Calculations on FeIr2Pt (I-4m2) with r²SCAN yield a DOS near EF (about ±0.4 eV) of 0.769 states/eV per atom, a spin polarisation near the Fermi level of -7.11 % and a maximum local spin moment of 3.351 μB. Calculations on a neutral Rh vacancy defect (VRh) in Mg3RhAg2 (P-3m1) (supercell of 48 atoms) with TM yield a DOS near EF (about ±0.4 eV) of 0.339 states/eV per atom. With r2SCAN+rVV10, we obtain for WTlOBr4 (C2/m) a DOS near EF (about ±0.4 eV) of 0.567 states/eV per atom. With WC, we obtain for YSi3 (I4/mmm) a DOS near EF (about ±0.4 eV) of 0.384 states/eV per atom.